Simulation summary

PBEsol predicts that Cd3ZnSe2Te2 in R3m (remark: doubtful: the gap is so narrow that the bands may be inverted) has a mean electron effective mass of 0.04 m_e.
DD-PBE0 predicts that Ga2ZnSeSTe2 in #1 (-1% biaxial strain in the (100) plane) has a calculated band gap of 2.05 eV.
LDA predicts that BaInAlTe4 in P4/nbm (remark: doubtful: it includes the strain energy of another functional's geometry) has a formation energy of -0.78 eV/atom.
PET-OMat-S (machine-learned potential) gives Nb2MgSi2 in #127 (remark: without LO-TO splitting) a highest zone-center phonon frequency of 442 cm-1.